DFT results

Calculations on CuAu3Ag8 [C2/m] with r2SCAN yield a mean nearest-neighbour (NN) distance of gold for a coordination number of 12 of 2.891 Å and a mean nearest-neighbour (NN) distance of copper for a coordination number of 12 of 2.847 Å.
Calculations on Cu2Au2Ag [C2/c] with r2SCAN yield a mean nearest-neighbour (NN) distance of gold for a coordination number of 12 of 2.779 Å and a mean nearest-neighbour (NN) distance of copper for a coordination number of 12 of 2.773 Å.
Calculations on monoclinic Ag2 Au1 Ta3 [#12] with PBEsol yield a mean nearest-neighbour (NN) distance of gold for a coordination number of 12 of 2.882 Å and a mean nearest-neighbour (NN) distance of silver for a coordination number of 12 of 2.882 Å.